Computed values

formula  case  theory  remark  quadrupole coupling C_Q of ¹⁷O [MHz]
reduced-density amorphous InGaZnO4 (ρ = 5.53 g cm⁻³)  O atom (bonded to 1 In, 1 Ga and 1 Zn at 1.82 to 2.18 Å), defect-free, quenched sample 8  HSE06 on r²SCAN geometries  such values missed their lab check; a learned potential made the glass  4.65